Simulation summary

Q: What does r²SCAN give for NaAlMo2O8 in C2/c, #15?
A: The mean Na on-site force constant is 38 N/m, the mean Al on-site force constant is 280 N/m, the mean Mo on-site force constant is 993 N/m and the mean O on-site force constant is 285 N/m.

Q: What does r²SCAN give for Ruddlesden-Popper SrLa2Al2O7?
A: The mean Sr on-site force constant is 128 N/m, the mean La on-site force constant is 224 N/m, the mean Al on-site force constant is 313 N/m and the mean O on-site force constant is 188 N/m.

Task: estimate the r²SCAN result for Cu2MgSiTeSe3 in Cm, #8.
Answer: mean Cu on-site force constant 61 N/m, mean Mg on-site force constant 82 N/m, mean Si on-site force constant 209 N/m, mean Te on-site force constant 139 N/m and mean Se on-site force constant 137 N/m

Q: What does r²SCAN give for Ca6PdO8 in Fm-3m, #225?
A: The mean Ca on-site force constant is 151 N/m, the mean Pd on-site force constant is 478 N/m and the mean O on-site force constant is 149 N/m.

Task: estimate the r²SCAN result for M'-type EuTaO4.
Answer: mean Eu on-site force constant 215 N/m, mean Ta on-site force constant 558 N/m and mean O on-site force constant 218 N/m

Q: What does r²SCAN give for Zr3SnO8 in P-43m, #215?
A: The mean Zr on-site force constant is 302 N/m, the mean Sn on-site force constant is 440 N/m and the mean O on-site force constant is 223 N/m.

Q: What does r²SCAN give for BaBiF7 in Pa-3, #205?
A: The mean Ba on-site force constant is 78 N/m, the mean Bi on-site force constant is 601 N/m and the mean F on-site force constant is 118 N/m.

Task: estimate the r²SCAN result for La(CN2)Br in P21/m.
Answer: mean La on-site force constant 129 N/m, mean C on-site force constant 860 N/m, mean N on-site force constant 480 N/m and mean Br on-site force constant 70 N/m